Crystal; System; Functional; Remark; Result
clean TiN (100) facet; "reaction CCTBA → Co2(CO)5(C6H10)* + CO* (CCTBA = dicobalt hexacarbonyl tert-butylacetylene) at a full inhibitor layer of butanethiol (bound by BuSH → C4H9S* + ½ H2; 5.6 per nm²), less one molecule per cell,, 1.78 nm² cell, gas at 10 Pa"; transition-state theory on r2SCAN+rVV10; "not checked against measurements; from a constrained structure, not a true saddle; its electronic state is in doubt; the reference layer relaxed to a lower form; with estimated vibrations"; "base-10 logarithm of the Arrhenius A factor for reaction from the adsorbed precursor state in s⁻¹ at 250 °C 12.9; decadic logarithm of the rate coefficient in s⁻¹ for reaction out of the adsorbed state at 250 °C -34.0"
bare W(110); "H2O adsorbed on a full inhibitor layer of ethanethiol (bound by EtSH → C2H5S* + ½ H2; 6.1 per nm²), 1.48 nm² cell, gas at 10 Pa"; transition-state theory on r2SCAN+rVV10; this method missed its lab check on layers' densities and losses; common logarithm of the fraction of sites occupied by the intact molecule at equilibrium at 250 °C, disregarding reactions -7.8
bare Cu(111); "HfCl4 adsorbed on a full inhibitor layer of 1-hexene (bound by BuCHCH2 → C6H11* + ½ H2; 2.7 per nm²), less one molecule per cell,, 1.48 nm² cell"; optB88-vdW//r2SCAN+rVV10; "not checked against measurements; the inhibitors move aside, over an unknown barrier"; E_ads of the molecule (negative = bound) -1.33 eV
clean (0001) facet of Ru; "reaction Hf(NMe2)4 → Hf(NMe2)3* + NMe2* (Hf(NMe2)4 = tetrakis(dimethylamido)hafnium) at a full inhibitor layer of 1,2-ethanedithiol (bound by ethanedithiol → C2H5S2* + ½ H2; 3.2 per nm²), less one molecule per cell,, 1.57 nm² cell, gas at 10 Pa"; transition-state theory on r2SCAN+rVV10; "not checked against measurements; an unconfirmed saddle; the inhibitors move aside, over an unknown barrier; with estimated vibrations"; "base-10 logarithm of the Arrhenius A factor for reaction from the adsorbed precursor state in s⁻¹ at 250 °C 8.6; decadic logarithm of the rate coefficient in s⁻¹ for reaction out of the adsorbed state at 250 °C 0.0"